## CuAu-I ordered InGaAs2 (P-4m2), Si on Ga's site next to a vacancy of As, In and Ga in alternate (001) planes (the real alloy is mostly random), charge 0, Cs symmetry, local vibrational mode: the highest of 3
RPBE at r2SCAN's lattice results
harmonic wavenumber for a supercell of 64 lattice sites with single-k-point sampling: 322 1/cm